Computed values

1. monoclinic hafnium(IV) oxide in P2₁/c, Ti_Hf–Liᵢ center, charge -1, spin 1, about C1 symmetry, nucleus: O with 3 Hf at 2.09 to 2.21 Å and 1 Ti at 2.16 Å, 2.16 Å from the atom with the most spin: DD-PBE0 on HSE06 geometries ¹⁷O hyperfine coupling (A_xx + A_yy + A_zz)/3 1.06 MHz, A_dip(¹⁷O) (A∥ = A_iso + 2A_dip) -1.65 MHz, ¹⁷O NQCC 0.38 MHz, Voronoi spin population of the atom 0.054 electrons